{"compound": "otherwise H-saturated Si(110)", "system": "reaction Si2H6(g) → Si2H5* + H* (dissociative adsorption; Si2H5 goes to the Ge atom and H to the Si atom) at two bonded surface atoms (bare Si and bare Ge), cell cross-section 1.25 nm² parallel to the surface", "method": "RPBE//r2SCAN+rVV10", "remark": "not checked against measurements", "energy of adsorption before reaction, with negative values for bound states [eV]": 0.23, "E(product) − E(separated reactants) [eV]": -1.20}